Computed values

β-Ga2O3, As substitutional on O, at the O site with 3 Ga neighbors (average distance 1.91 Å), spin moment 0 μB in the +1 charge state and 1 μB in the 0 charge state, with the +1 charge state in a metastable structure by HSE06 + one-dimensional multiphonon theory (remark: a lower electronic state was found; one charge is never the lowest (negative U); one vibration describes it poorly; the host also self-traps holes; such values missed their lab check badly, and real capture can be far faster) → σ_p(T = 300 K) for direct multiphonon capture of a hole at a defect of charge 0 1.8e-22 cm², σ_p(T = 150 K) for direct multiphonon capture of a hole at a defect of charge 0 1e-22 cm², σ_p(T = 450 K) for direct multiphonon capture of a hole at a defect of charge 0 5.4e-22 cm², direct multiphonon hole capture coefficient at 300 K for the defect in charge state 0 1.1e-15 cm³/s, E_a(σ_p) near 300 K, q = 0 before capture 0.05 eV
solution reaction HF + Si(OH)3(OSiF2(OH)) → SiF2(OH)2 + SiF(OH)3 (solvent: water), purely implicit solvation in pure water, undissociated molecules at 1 M by r2SCAN-D4/SMD//B3LYP-D4 (remark: checked against only a few measurements; the continuum hydrates HF too weakly) → ΔG of reaction (25 °C) -39.1 kJ/mol
cuprite Cu2O, F substitutional on O by HSE06 hybrid DFT (remark: a charge may not be stable; this method missed its lab check on levels) → emission linewidth at 300 K for electron capture by the 0 charge state 0.21 eV
MeSH adsorbed on amorphous SiO2 with 4.1 F per nm², non-dissociative adsorption, θ = 0.69 nm⁻² by r2SCAN+rVV10 (remark: one small patch, and a learned potential made the glass; the surface is metastable, as it has a lower form) → surface preparation energy (distortion to the adsorption geometry) 0.02 eV, deformation energy of the adsorbate 0.00 eV, interaction energy of the deformed adsorbate and surface -0.39 eV, dispersion component of the adsorption energy from the nonlocal correlation functional -0.22 eV, adsorption ΔZPE 0.03 eV, ω_max of the adsorbate (harmonic) 3142 cm-1